ordered ZnS0.25Se0.75 in Pm, monoclinic; DFT (PBEsol); density ρ 5.098 g/cc; average nearest-neighbor distance 2.382 Å; length of lattice vector a 6.456 Å; unit-cell edge length b 3.933 Å; c-axis length 6.807 Å; angle β between the conventional lattice vectors a and c 90.02 deg